| Crystal | Space group | Theory | Bulk elastic modulus [GPa] |
|---|---|---|---|
| BaSrTiHfO6 | I-4 | MACE-MPA-0 (machine-learned potential) | 160 |
| Cd2SSe | Pmn21 | DFT-LDA | 60 |